Computed values

formula, system, method, remark, Em (adjacent Ru atom into the vacancy) [eV]
vacant Ru site in amorphous Ru72B28, mean value over the sites sampled, r²SCAN, not checked against measurements; a learned potential made the glass; sites were chosen for an easy hop of the host's atom, 0.79